DFT results

α-cristobalite SiO₂(101) with a single-silanol density of 4.9 nm⁻², reaction O-Zr(NEtMe)3* → O-Zr(NEtMe)(NMeCHMe)* + HNEtMe (hydrogen transfer between ligands; following O-H* + Zr(NEtMe)4 → O-Zr(NEtMe)3* + HNEtMe; the grafted Zr is bonded to one O and one OH of the surface), 1.63 nm² cell by r²SCAN+rVV10 (remark: not checked against measurements) => activation barrier 1.31 eV